DFT results

Formula	Symmetry	System	Theory	Remark	Result
oxygen adatom layer on the NiAl(110) surface exposing both aluminum and nickel	-	0.94 nm² cell	rev-vdW-DF2	not checked against measurements; the surface itself rearranges; at best metastable in rev-vdW-DF2; may be far too high, as forms that rebuild the surface were set aside	mean formation energy per adsorbate at 14.9 per nm², against O$_{2}$(g) -3.27 eV
atomic O adsorbed on amorphous HfO2 with 6.7 F per nm²	-	coverage 0.84 per nm²	rev-vdW-DF2//r²SCAN+rVV10	not checked against measurements; one small patch, and a learned potential made the glass; the surface is metastable, as it has a lower form; a bond of the surface opens	energy of adsorption, negative when adsorption is favorable -2.70 eV; adsorption energy E$_{ads}$, with ½ E(O$_{2}$) as the adsorbate reference 0.38 eV
an adlayer of CN on Si-terminated TiSi(210) (axes b < c < a)	-	0.97 nm² cell	optB88-vdW//rev-vdW-DF2	not checked against measurements; lies above a mixture of thinner and denser layers in rev-vdW-DF2	mean energy of formation per adspecies at a surface density of 10.3 nm⁻², relative to CH$_{4}$(g), NH$_{3}$(g) and H$_{2}$(g) 2.73 eV
CNC(CH3)NC(ads) → CH3CNC(ads) + CN(ads) on Ru(10-15)	-	-	r²SCAN+rVV10//rev-vdW-DF2	the same calculation in rev-vdW-DF2 missed its lab check	activation barrier relative to the adsorbed reactant 0.64 eV
ABC-type thermal ALD of RhAl on Al/Rh-terminated RhAl(110) (A = [RhCl(PF3)2]2, B = Al(CH3)2Cl, C = H2)	-	doses: 10 Pa for 2 s then 100 Pa for 10 s then 100 Pa for 10 s, with 5 s purges	a mean-field microkinetic model on optB88-vdW//rev-vdW-DF2 (worse than guessing on published processes)	this model missed its lab check; growth from the precursor alone may be false; the window has gaps	onset temperature of the ALD window in a scan from 50 to 400 °C 100 °C
amorphous ternary oxide containing gallium and zinc in a mole ratio of 2 to 1	-	Ga atom (with a share of the trapped electrons; neighbours O at 1.81, 1.93 and 1.99 Å; nearest metal Ga at 2.59 Å; 1.4 Å from the defect) at an O vacancy (charge 0; the missing O was bonded to 2 Ga and 2 Zn; nearest metals Ga at 1.4 Å, Ga at 1.6 Å, Zn at 2.1 Å, Zn at 2.6 Å and Ga at 3.4 Å)	r²SCAN	not checked against measurements; a learned potential made the glass; with the core hole its sign may differ	initial-state Ga 1s core-level binding energy shift relative to the Ga average in the defect-free film 0.14 eV; initial-state ΔBE(Ga 1s) vs. the same atom without the defect 0.32 eV
CH$_{2}$ adsorbed on the CH$_{3}$-precovered Al-terminated RuAl(100) surface (5.6 CH$_{3}$/nm²)	-	1.07 nm² cell	RPBE//rev-vdW-DF2	the same calculation in rev-vdW-DF2 missed its lab check on clean surfaces	formation energy referenced to gas-phase CH$_{4}$ and H$_{2}$ 1.93 eV; change in adsorbate binding energy from the clean surface (positive = weakened, negative = strengthened) 0.60 eV
amorphous InGaZnO$_{4}$ quenched at 3 K/ps	-	O atom (bonded to 1 Ga and 3 Zn; 3.32 Å from the defect) at interstitial H (charge +1; as a hydroxyl; nearest metals Zn at 2.4 Å, In at 2.7 Å, Zn at 2.9 Å, Ga at 3.0 Å and Zn at 3.0 Å)	LAK on r²SCAN geometries	such values missed their lab check; a learned potential made the glass; includes a lasting rearrangement of the glass	C_Q (e²qQ/h) of ¹⁷O 2.22 MHz
calcium monosilicide	Cmcm	carbon replacing silicon (CSi)	LAK + defect scattering theory	not checked against measurements	orientationally averaged specific residual resistivity (dilute limit) 17.7 μΩ cm per at.%
gas-phase reaction Ir(hfac)(C2H4)2 → Ir(C2H4)2 + hfac	-	hfac: hexafluoroacetylacetonato	CCSD(T)//PBE0-D3(BJ)	not checked against measurements	bond dissociation enthalpy (BDE) at 298 K 403.0 kJ/mol
the gas-phase reaction B(nPr)3 → B(nPr)2 + nPr	-	-	ωB97M(2)//PBE0-D3(BJ)	not checked against measurements	bond dissociation enthalpy (BDE) at 298 K 419.3 kJ/mol
yttrium-doped wurtzite AlN (33.3% of cation sites)	-	(0001) film at -2% biaxial strain, one quasi-random Al32Y16N48 cell	GGA-PBEsol	not checked against measurements	static relative permittivity ε$_{r}$ normal to c at constant strain 10.88; ε$_{zz}$ (static, z ∥ c) at constant strain 13.28